First-principles data

According to HSE06, La2Po5O13 in I-4m2 has a theoretical bandgap energy of 2.54 eV.
According to HSE06, Li3ScAt6 in C2/m has a theoretical bandgap energy of 2.81 eV.
At the HSE06+D3 level, Y2TeSe2 in Immm shows a theoretical bandgap energy of 1.94 eV.
According to HSE06, Li5HfTa6O12F3 in P-6c2 has a theoretical bandgap energy of 1.71 eV.